First-principles data

a neutral Sc atom interacting with a neutral Cr atom in vacuum (screened-to-unscreened ratio of the internuclear potential, for the lowest state found) was studied in scalar-relativistic r²SCAN (remark: not checked against measurements), where its V(r)/[Z₁Z₂e²/(4πε₀r)] at a separation of 0.5 Å equals 0.0666, its V(r)/[Z₁Z₂e²/(4πε₀r)] at a separation of 0.6 Å equals 0.0440, its V(r)/[Z₁Z₂e²/(4πε₀r)] at a separation of 0.7 Å equals 0.0277, its V(r)/[Z₁Z₂e²/(4πε₀r)] at a separation of 0.8 Å equals 0.0181, its V(r)/[Z₁Z₂e²/(4πε₀r)] at a separation of 0.9 Å equals 0.0124 and its V(r)/[Z₁Z₂e²/(4πε₀r)] at a separation of 1 Å equals 0.00836.
Within scalar-relativistic r²SCAN, a neutral Ba atom interacting with a neutral Ta atom in vacuum (screened-to-unscreened ratio of the internuclear potential, for the lowest state found) (remark: not checked against measurements) is found to have a V(r)/[Z₁Z₂e²/(4πε₀r)] at a separation of 0.9 Å of 0.00749, a V(r)/[Z₁Z₂e²/(4πε₀r)] at a separation of 1 Å of 0.00530 and a V(r)/[Z₁Z₂e²/(4πε₀r)] at a separation of 1.1 Å of 0.00377.
the Ru–Ru pair (neutral atoms, isolated) (screened-to-unscreened ratio of the internuclear potential, for the lowest state found) was studied in scalar-relativistic r²SCAN (remark: not checked against measurements), where its V(r)/[Z₁Z₂e²/(4πε₀r)] at a separation of 0.7 Å equals 0.0233, its V(r)/[Z₁Z₂e²/(4πε₀r)] at a separation of 0.8 Å equals 0.0154, its V(r)/[Z₁Z₂e²/(4πε₀r)] at a separation of 0.9 Å equals 0.0100, its V(r)/[Z₁Z₂e²/(4πε₀r)] at a separation of 1 Å equals 0.00659, its V(r)/[Z₁Z₂e²/(4πε₀r)] at a separation of 1.1 Å equals 0.00430 and its V(r)/[Z₁Z₂e²/(4πε₀r)] at a separation of 1.2 Å equals 0.00275.
Within scalar-relativistic r²SCAN, a neutral Mg atom interacting with a neutral I atom in vacuum (screened-to-unscreened ratio of the internuclear potential, for the lowest state found) (remark: not checked against measurements) is found to have a V(r)/[Z₁Z₂e²/(4πε₀r)] at a separation of 1.1 Å of 0.00899, a V(r)/[Z₁Z₂e²/(4πε₀r)] at a separation of 1.2 Å of 0.00676, a V(r)/[Z₁Z₂e²/(4πε₀r)] at a separation of 1.3 Å of 0.00512, a V(r)/[Z₁Z₂e²/(4πε₀r)] at a separation of 1.4 Å of 0.00386, a V(r)/[Z₁Z₂e²/(4πε₀r)] at a separation of 1.5 Å of 0.00285 and a V(r)/[Z₁Z₂e²/(4πε₀r)] at a separation of 1.6 Å of 0.00202.
Within scalar-relativistic r²SCAN, an isolated pair of neutral Mo and Pt atoms (lowest electronic state found, the interaction energy over the bare nuclei's repulsion) (remark: not checked against measurements) is found to have a V(r)/[Z₁Z₂e²/(4πε₀r)] at a separation of 0.35 Å of 0.0810, a V(r)/[Z₁Z₂e²/(4πε₀r)] at a separation of 0.4 Å of 0.0636, a V(r)/[Z₁Z₂e²/(4πε₀r)] at a separation of 0.45 Å of 0.0498, a V(r)/[Z₁Z₂e²/(4πε₀r)] at a separation of 0.5 Å of 0.0392, a V(r)/[Z₁Z₂e²/(4πε₀r)] at a separation of 0.6 Å of 0.0255 and a V(r)/[Z₁Z₂e²/(4πε₀r)] at a separation of 0.7 Å of 0.0172.
Within scalar-relativistic r²SCAN, a neutral He atom interacting with a neutral Co atom in vacuum (screened-to-unscreened ratio of the internuclear potential, for the lowest state found) (remark: not checked against measurements) is found to have a V(r)/[Z₁Z₂e²/(4πε₀r)] at a separation of 0.25 Å of 0.244, a V(r)/[Z₁Z₂e²/(4πε₀r)] at a separation of 0.3 Å of 0.190, a V(r)/[Z₁Z₂e²/(4πε₀r)] at a separation of 0.35 Å of 0.148 and a V(r)/[Z₁Z₂e²/(4πε₀r)] at a separation of 0.4 Å of 0.117.
Within scalar-relativistic r²SCAN, a neutral Mg atom interacting with a neutral Sr atom in vacuum (screened-to-unscreened ratio of the internuclear potential, for the lowest state found) (remark: not checked against measurements) is found to have a V(r)/[Z₁Z₂e²/(4πε₀r)] at a separation of 0.5 Å of 0.0729, a V(r)/[Z₁Z₂e²/(4πε₀r)] at a separation of 0.6 Å of 0.0502, a V(r)/[Z₁Z₂e²/(4πε₀r)] at a separation of 0.7 Å of 0.0347, a V(r)/[Z₁Z₂e²/(4πε₀r)] at a separation of 0.8 Å of 0.0251, a V(r)/[Z₁Z₂e²/(4πε₀r)] at a separation of 0.9 Å of 0.0190 and a V(r)/[Z₁Z₂e²/(4πε₀r)] at a separation of 1 Å of 0.0149.
an isolated pair of neutral C and Os atoms (lowest electronic state found, the interaction energy over the bare nuclei's repulsion) was studied in scalar-relativistic r²SCAN (remark: not checked against measurements), where its V(r)/[Z₁Z₂e²/(4πε₀r)] at a separation of 0.5 Å equals 0.0526, its V(r)/[Z₁Z₂e²/(4πε₀r)] at a separation of 0.6 Å equals 0.0349 and its V(r)/[Z₁Z₂e²/(4πε₀r)] at a separation of 0.7 Å equals 0.0231.
a neutral Ar atom interacting with a neutral Mo atom in vacuum (screened-to-unscreened ratio of the internuclear potential, for the lowest state found) was studied in scalar-relativistic r²SCAN (remark: not checked against measurements), where its V(r)/[Z₁Z₂e²/(4πε₀r)] at a separation of 2 Å equals 0.000592, its V(r)/[Z₁Z₂e²/(4πε₀r)] at a separation of 2.2 Å equals 0.000324, its V(r)/[Z₁Z₂e²/(4πε₀r)] at a separation of 2.4 Å equals 0.000182, its V(r)/[Z₁Z₂e²/(4πε₀r)] at a separation of 2.6 Å equals 0.000103, its V(r)/[Z₁Z₂e²/(4πε₀r)] at a separation of 2.8 Å equals 5.9e-05 and its V(r)/[Z₁Z₂e²/(4πε₀r)] at a separation of 3 Å equals 3.29e-05.
a neutral He atom interacting with a neutral Na atom in vacuum (screened-to-unscreened ratio of the internuclear potential, for the lowest state found) was studied in scalar-relativistic r²SCAN (remark: not checked against measurements), where its V(r)/[Z₁Z₂e²/(4πε₀r)] at a separation of 0.05 Å equals 0.733, its V(r)/[Z₁Z₂e²/(4πε₀r)] at a separation of 0.07 Å equals 0.661, its V(r)/[Z₁Z₂e²/(4πε₀r)] at a separation of 0.1 Å equals 0.573, its V(r)/[Z₁Z₂e²/(4πε₀r)] at a separation of 0.125 Å equals 0.509, its V(r)/[Z₁Z₂e²/(4πε₀r)] at a separation of 0.15 Å equals 0.453 and its V(r)/[Z₁Z₂e²/(4πε₀r)] at a separation of 0.2 Å equals 0.357.
Within scalar-relativistic r²SCAN, a neutral Rb atom interacting with a neutral Rh atom in vacuum (screened-to-unscreened ratio of the internuclear potential, for the lowest state found) (remark: not checked against measurements) is found to have a V(r)/[Z₁Z₂e²/(4πε₀r)] at a separation of 1.3 Å of 0.00243, a V(r)/[Z₁Z₂e²/(4πε₀r)] at a separation of 1.4 Å of 0.00162, a V(r)/[Z₁Z₂e²/(4πε₀r)] at a separation of 1.5 Å of 0.00104, a V(r)/[Z₁Z₂e²/(4πε₀r)] at a separation of 1.6 Å of 0.000643, a V(r)/[Z₁Z₂e²/(4πε₀r)] at a separation of 1.8 Å of 0.000186 and a V(r)/[Z₁Z₂e²/(4πε₀r)] at a separation of 2 Å of 1.28e-06.
Within scalar-relativistic r²SCAN, a neutral Si atom interacting with a neutral Sn atom in vacuum (screened-to-unscreened ratio of the internuclear potential, for the lowest state found) (remark: not checked against measurements) is found to have a V(r)/[Z₁Z₂e²/(4πε₀r)] at a separation of 0.7 Å of 0.0328, a V(r)/[Z₁Z₂e²/(4πε₀r)] at a separation of 0.8 Å of 0.0228, a V(r)/[Z₁Z₂e²/(4πε₀r)] at a separation of 0.9 Å of 0.0157, a V(r)/[Z₁Z₂e²/(4πε₀r)] at a separation of 1 Å of 0.0109, a V(r)/[Z₁Z₂e²/(4πε₀r)] at a separation of 1.1 Å of 0.00774 and a V(r)/[Z₁Z₂e²/(4πε₀r)] at a separation of 1.2 Å of 0.00555.